First-principles data

Crystal & System & Functional & Remark & Result \\
\hline
isolated neutral P–Zr diatomic system & lowest electronic state found, classical scattering, repulsive part of the potential, vs. center-of-mass energy & scalar-relativistic r2SCAN & not checked against measurements & σMT(E = 100 eV) 3.89 Å²; σMT(E = 300 eV) 2.34 Å²; σMT(E = 1000 eV) 1.12 Å²; σMT(E = 3000 eV) 0.535 Å² \\
an isolated pair of neutral H and Sr atoms & lowest electronic state found, classical scattering by the repulsive part of the potential, by centre-of-mass energy & scalar-relativistic r2SCAN & not checked against measurements & σMT(E = 100 eV) 1.12 Å²; σMT(E = 300 eV) 0.479 Å²; σMT(E = 1000 eV) 0.156 Å²; σMT(E = 3000 eV) 0.0493 Å² \\
an isolated pair of neutral Al and Si atoms & lowest electronic state found, classical scattering by the repulsive part of the potential, by centre-of-mass energy & scalar-relativistic LDA & not checked against measurements & σMT(E = 100 eV) 2.62 Å²; σMT(E = 300 eV) 1.41 Å²; σMT(E = 1000 eV) 0.639 Å²; σMT(E = 3000 eV) 0.252 Å² \\
isolated neutral Rb–Os diatomic system & lowest electronic state found, classical scattering, repulsive part of the potential, vs. center-of-mass energy & scalar-relativistic MP2 & not checked against measurements; less sure, as one determinant describes the pair poorly & σMT(E = 100 eV) 4.97 Å²; σMT(E = 300 eV) 3.26 Å²; σMT(E = 1000 eV) 1.86 Å²; σMT(E = 3000 eV) 1.03 Å² \\
isolated neutral Cl–As diatomic system & lowest electronic state found, classical scattering, repulsive part of the potential, vs. center-of-mass energy & scalar-relativistic ωB97M-V & not checked against measurements & σMT(E = 100 eV) 3.68 Å²; σMT(E = 300 eV) 2.13 Å²; σMT(E = 1000 eV) 1.06 Å²; σMT(E = 3000 eV) 0.508 Å² \\
an isolated pair of neutral Se and Sr atoms & lowest electronic state found, classical scattering by the repulsive part of the potential, by centre-of-mass energy & scalar-relativistic CCSD(T) & not checked against measurements; less sure, as one determinant describes the pair poorly & σMT(E = 100 eV) 4.78 Å²; σMT(E = 300 eV) 2.86 Å²; σMT(E = 1000 eV) 1.49 Å²; σMT(E = 3000 eV) 0.785 Å² \\
isolated neutral P–K diatomic system & lowest electronic state found, classical scattering, repulsive part of the potential, vs. center-of-mass energy & scalar-relativistic ωB97M-V & not checked against measurements & σMT(E = 100 eV) 3.38 Å²; σMT(E = 300 eV) 1.91 Å²; σMT(E = 1000 eV) 0.815 Å²; σMT(E = 3000 eV) 0.351 Å² \\
isolated neutral Na–Al diatomic system & lowest electronic state found, classical scattering, repulsive part of the potential, vs. center-of-mass energy & scalar-relativistic r2SCAN & not checked against measurements & σMT(E = 100 eV) 2.31 Å²; σMT(E = 300 eV) 1.31 Å²; σMT(E = 1000 eV) 0.529 Å²; σMT(E = 3000 eV) 0.210 Å² \\
an isolated pair of neutral Ge and Ba atoms & lowest electronic state found, classical scattering by the repulsive part of the potential, by centre-of-mass energy & scalar-relativistic ωB97M-V & not checked against measurements & σMT(E = 100 eV) 5.12 Å²; σMT(E = 300 eV) 3.13 Å²; σMT(E = 1000 eV) 1.72 Å²; σMT(E = 3000 eV) 0.901 Å² \\
isolated neutral P–Cd diatomic system & lowest electronic state found, classical scattering, repulsive part of the potential, vs. center-of-mass energy & scalar-relativistic PBE0 & not checked against measurements & σMT(E = 100 eV) 3.82 Å²; σMT(E = 300 eV) 2.35 Å²; σMT(E = 1000 eV) 1.23 Å²; σMT(E = 3000 eV) 0.591 Å² \\
an isolated pair of neutral Ti and Kr atoms & lowest electronic state found, classical scattering by the repulsive part of the potential, by centre-of-mass energy & scalar-relativistic CCSD(T) & not checked against measurements & σMT(E = 100 eV) 4.24 Å²; σMT(E = 300 eV) 2.50 Å²; σMT(E = 1000 eV) 1.25 Å² \\
isolated neutral Mg–Tc diatomic system & lowest electronic state found, classical scattering, repulsive part of the potential, vs. center-of-mass energy & scalar-relativistic ωB97M-V & not checked against measurements & σMT(E = 100 eV) 3.60 Å²; σMT(E = 300 eV) 2.09 Å²; σMT(E = 1000 eV) 1.01 Å²; σMT(E = 3000 eV) 0.481 Å² \\
isolated neutral Ne–Na diatomic system & lowest electronic state found, classical scattering, repulsive part of the potential, vs. center-of-mass energy & scalar-relativistic MP2 & not checked against measurements & σMT(E = 100 eV) 2.27 Å²; σMT(E = 300 eV) 1.06 Å²; σMT(E = 1000 eV) 0.438 Å²; σMT(E = 3000 eV) 0.172 Å² \\
isolated neutral Al–Ni diatomic system & lowest electronic state found, classical scattering, repulsive part of the potential, vs. center-of-mass energy & scalar-relativistic PBE0 & not checked against measurements & σMT(E = 100 eV) 2.80 Å²; σMT(E = 300 eV) 1.70 Å²; σMT(E = 1000 eV) 0.824 Å²; σMT(E = 3000 eV) 0.379 Å² \\
isolated neutral Y–W diatomic system & lowest electronic state found, classical scattering, repulsive part of the potential, vs. center-of-mass energy & scalar-relativistic LDA & not checked against measurements & σMT(E = 100 eV) 4.82 Å²; σMT(E = 300 eV) 3.21 Å²; σMT(E = 1000 eV) 1.86 Å²; σMT(E = 3000 eV) 1.03 Å² \\
isolated neutral O–S diatomic system & lowest electronic state found, classical scattering, repulsive part of the potential, vs. center-of-mass energy & scalar-relativistic LDA & not checked against measurements & σMT(E = 100 eV) 1.96 Å²; σMT(E = 300 eV) 1.16 Å²; σMT(E = 1000 eV) 0.480 Å²; σMT(E = 3000 eV) 0.191 Å² \\
an isolated pair of neutral N and Sn atoms & lowest electronic state found, classical scattering by the repulsive part of the potential, by centre-of-mass energy & scalar-relativistic MP2 & not checked against measurements & σMT(E = 100 eV) 2.92 Å²; σMT(E = 300 eV) 1.69 Å²; σMT(E = 1000 eV) 0.829 Å²; σMT(E = 3000 eV) 0.369 Å² \\
isolated neutral B–P diatomic system & lowest electronic state found, classical scattering, repulsive part of the potential, vs. center-of-mass energy & scalar-relativistic CCSD(T) & not checked against measurements; less sure, as one determinant describes the pair poorly & σMT(E = 3000 eV) 0.122 Å² \\
isolated neutral K–Ru diatomic system & lowest electronic state found, classical scattering, repulsive part of the potential, vs. center-of-mass energy & scalar-relativistic MP2 & not checked against measurements; less sure, as one determinant describes the pair poorly & σMT(E = 100 eV) 3.84 Å²; σMT(E = 300 eV) 2.40 Å²; σMT(E = 1000 eV) 1.30 Å²; σMT(E = 3000 eV) 0.639 Å² \\
isolated neutral Mn–In diatomic system & lowest electronic state found, classical scattering, repulsive part of the potential, vs. center-of-mass energy & scalar-relativistic LDA & not checked against measurements & σMT(E = 100 eV) 4.38 Å²; σMT(E = 300 eV) 2.67 Å²; σMT(E = 1000 eV) 1.42 Å²; σMT(E = 3000 eV) 0.759 Å² \\
isolated neutral V–Ag diatomic system & lowest electronic state found, classical scattering, repulsive part of the potential, vs. center-of-mass energy & scalar-relativistic PBE0 & not checked against measurements & σMT(E = 100 eV) 4.03 Å²; σMT(E = 300 eV) 2.49 Å²; σMT(E = 1000 eV) 1.38 Å²; σMT(E = 3000 eV) 0.721 Å² \\
isolated neutral Ba–Re diatomic system & lowest electronic state found, classical scattering, repulsive part of the potential, vs. center-of-mass energy & scalar-relativistic LDA & not checked against measurements & σMT(E = 100 eV) 5.58 Å²; σMT(E = 300 eV) 3.73 Å²; σMT(E = 1000 eV) 2.18 Å²; σMT(E = 3000 eV) 1.23 Å² \\
isolated neutral F–Ba diatomic system & lowest electronic state found, classical scattering, repulsive part of the potential, vs. center-of-mass energy & scalar-relativistic Hartree-Fock & not checked against measurements & σMT(E = 100 eV) 3.27 Å²; σMT(E = 300 eV) 2.05 Å²; σMT(E = 1000 eV) 1.01 Å²; σMT(E = 3000 eV) 0.467 Å² \\
an isolated pair of neutral Al and Tc atoms & lowest electronic state found, classical scattering by the repulsive part of the potential, by centre-of-mass energy & scalar-relativistic r2SCAN & not checked against measurements & σMT(E = 100 eV) 3.65 Å²; σMT(E = 300 eV) 2.18 Å²; σMT(E = 1000 eV) 1.06 Å²; σMT(E = 3000 eV) 0.507 Å² \\
isolated neutral Be–Ne diatomic system & lowest electronic state found, classical scattering, repulsive part of the potential, vs. center-of-mass energy & scalar-relativistic r2SCAN & not checked against measurements & σMT(E = 100 eV) 1.24 Å²; σMT(E = 300 eV) 0.607 Å²; σMT(E = 1000 eV) 0.199 Å²; σMT(E = 3000 eV) 0.0627 Å² \\
an isolated pair of neutral Tc and Hf atoms & lowest electronic state found, classical scattering by the repulsive part of the potential, by centre-of-mass energy & scalar-relativistic LDA & not checked against measurements & σMT(E = 100 eV) 4.52 Å²; σMT(E = 300 eV) 3.12 Å²; σMT(E = 1000 eV) 1.87 Å²; σMT(E = 3000 eV) 1.06 Å² \\
isolated neutral F–Re diatomic system & lowest electronic state found, classical scattering, repulsive part of the potential, vs. center-of-mass energy & scalar-relativistic MP2 & not checked against measurements & σMT(E = 100 eV) 2.89 Å²; σMT(E = 300 eV) 1.81 Å²; σMT(E = 1000 eV) 0.978 Å²; σMT(E = 3000 eV) 0.484 Å² \\
isolated neutral Al–Te diatomic system & lowest electronic state found, classical scattering, repulsive part of the potential, vs. center-of-mass energy & scalar-relativistic MP2 & not checked against measurements; less sure, as one determinant describes the pair poorly & σMT(E = 1000 eV) 1.21 Å²; σMT(E = 3000 eV) 0.572 Å² \\
isolated neutral B–Al diatomic system & lowest electronic state found, classical scattering, repulsive part of the potential, vs. center-of-mass energy & scalar-relativistic r2SCAN & not checked against measurements & σMT(E = 100 eV) 1.68 Å²; σMT(E = 300 eV) 0.808 Å²; σMT(E = 1000 eV) 0.318 Å²; σMT(E = 3000 eV) 0.105 Å² \\
isolated neutral Mg–Lu diatomic system & lowest electronic state found, classical scattering, repulsive part of the potential, vs. center-of-mass energy & scalar-relativistic r2SCAN & not checked against measurements & σMT(E = 100 eV) 3.82 Å²; σMT(E = 300 eV) 2.19 Å²; σMT(E = 1000 eV) 1.12 Å²; σMT(E = 3000 eV) 0.561 Å² \\
isolated neutral Ru–Bi diatomic system & lowest electronic state found, classical scattering, repulsive part of the potential, vs. center-of-mass energy & scalar-relativistic PBE0 & not checked against measurements & σMT(E = 100 eV) 5.78 Å²; σMT(E = 300 eV) 3.76 Å²; σMT(E = 1000 eV) 2.15 Å²; σMT(E = 3000 eV) 1.21 Å² \\
isolated neutral N–Si diatomic system & lowest electronic state found, classical scattering, repulsive part of the potential, vs. center-of-mass energy & scalar-relativistic ωB97M-V & not checked against measurements; the basis may hold a barely bound electron too tightly & σMT(E = 3000 eV) 0.156 Å² \\